{"formula": "InY₂AlN₄", "sg": "I-4", "xc": "WC", "V/N [Å³/atom]": 15}
{"formula": "ScZrV₂Sb₂", "sg": "I4mm", "xc": "PBEsol", "V/N [Å³/atom]": 19}
{"formula": "LaMo₂Ga₂C", "sg": "P4/mmm", "xc": "vdW-DF3-opt2", "V/N [Å³/atom]": 17}
{"formula": "Cu₃AuN", "sg": "Pm-3m", "xc": "rev-vdW-DF2", "V/N [Å³/atom]": 12}
{"formula": "Mg₄AuCu", "sg": "I422", "xc": "r²SCAN+SOC", "V/N [Å³/atom]": 19}
{"formula": "Ta₂Pb", "sg": "I4/mmm", "case": "biaxial ε∥ = -1.2%, (110) plane", "xc": "PBEsol", "V/N [Å³/atom]": 19}
{"formula": "Sc₂GaN₃", "sg": "P-3m1", "case": "biaxial ε∥ = +0.5%, (0001) plane", "xc": "CHGNet 0.3.0 (machine-learned potential)", "V/N [Å³/atom]": 11}
{"formula": "ordered In₀.₆Ga₀.₄As", "sg": "R3m", "xc": "PBEsol", "V/N [Å³/atom]": 26}
{"formula": "Ti2Ru3AgAl2", "sg": "I-4m2", "xc": "AM05", "V/N [Å³/atom]": 14}
{"formula": "GaAl₃N₂As₂", "sg": "P3m1", "xc": "PBEsol", "V/N [Å³/atom]": 16}
{"formula": "SrS₂O₆", "sg": "R3", "xc": "HSE06+D3", "V/N [Å³/atom]": 19}
{"formula": "Ge2Sn", "sg": "I-4m2", "xc": "HSE06", "V/N [Å³/atom]": 27}
{"formula": "PbSnSSe", "sg": "R3m", "case": "biaxial ε∥ = +2.4%, (0001) plane", "xc": "SOGGA", "V/N [Å³/atom]": 26}
{"formula": "Mg₂ZnSe₂Te", "sg": "I-4m2", "xc": "PBEsol", "V/N [Å³/atom]": 27}
{"formula": "Hf₃PtS₇Te", "sg": "R3m", "xc": "Hartree-Fock", "V/N [Å³/atom]": 25}
{"formula": "Ag₉Pt", "sg": "P4/mmm", "xc": "PBEsol", "V/N [Å³/atom]": 16}
{"formula": "In₄GaAsSb₄", "sg": "R3m", "case": "at 4.5 GPa", "xc": "r2SCAN", "V/N [Å³/atom]": 30}
{"formula": "SrTiF₅", "sg": "C2/c", "case": "at 6 GPa", "xc": "PBEsol", "V/N [Å³/atom]": 13}
{"formula": "YNbSe4", "sg": "C2/c", "case": "+2% biaxial strain in the (010) plane", "xc": "PBEsol", "V/N [Å³/atom]": 24}
{"formula": "ordered Mo₀.₅W₁.₅Nb", "sg": "P4/mmm", "xc": "r2SCAN", "V/N [Å³/atom]": 16}
{"formula": "In₂Sc₃P₃N₂", "sg": "C2/m", "xc": "r2SCAN", "V/N [Å³/atom]": 17}
{"formula": "BeCd2ZnS4", "sg": "R3m", "case": "-2.4% uniaxial strain along [11-20]", "xc": "PBEsol", "V/N [Å³/atom]": 20}
{"formula": "ordered Mg₀.₂₅Cd₀.₇₅O", "sg": "P-43m", "xc": "LDA", "V/N [Å³/atom]": 15}
{"formula": "Rb₂MgO₂", "sg": "Ibam", "xc": "SevenNet-0 (machine-learned potential)", "V/N [Å³/atom]": 20}